With DFT (r2SCAN), we obtain for HfO2 [Pa-3] a m_e* of 0.67 m_e.
With DFT (PBEsol), we obtain for orthorhombic Ba1 Mg3 O4 [Cmmm] a m_e* of 0.28 m_e.
With MS1, we obtain for Mg2SnCdSe4 [C2/m] a m_e* of 0.27 m_e.
Calculations on Pb3O4 [Pbam] (+1% biaxial strain in the (001) plane, other dimensions held) with optB88-vdW yield a m_e* of 0.52 m_e.
Calculations on MnWO4 [P2/c] with WC yield a m_e* of 1.71 m_e.
With DFT (r2SCAN), we obtain for hexagonal LaYO3 (lanthanum yttrium oxide) [P-6m2] ((0001) biaxial strain, ε = +1.6%) a m_e* of 0.56 m_e.
With rVV10, we obtain for monoclinic C6H4BClF3PO2 [C2/c] a m_e* of 5.81 m_e.
With r2SCAN+rVV10, we obtain for monoclinic C10H12N2 [P21/c] (under 1 GPa) a m_e* of 1.26 m_e.
With AK13, we obtain for monoclinic C6H6N2O4Se [Cc] (remark: doubtful) a m_e* of 7.91 m_e.
Calculations on monoclinic La1 Mo1 N3 [P21/m] ((001) biaxial strain, ε = -1%) with GAM yield a m_e* of 1.22 m_e.
With DFT (LDA), we obtain for orthorhombic Ba4 Ga1 O8 Ta1 [Cmmm] a m_e* of 0.50 m_e.
Calculations on CH4N2O [P21212] with TASK yield a m_e* of 3.55 m_e.
With r2SCAN+D3(BJ), we obtain for rhombohedral potassium niobate a m_e* of 0.72 m_e.
Calculations on triclinic C8H7BrO2Ru [P-1] with rVV10 (remark: doubtful) yield a m_e* of 2.23 m_e.
Calculations on tetragonal Br2 K4 O1 [I4/mmm] (under uniaxial strain of +3% in the [110] direction, other dimensions fixed) with vdW-DF-cx yield a m_e* of 0.39 m_e.
With r2SCAN+D3(BJ), we obtain for trigonal Al6 S1 Se3 Te2 [P3m1] ((0001) biaxial strain, ε = +2%) a m_e* of 0.43 m_e.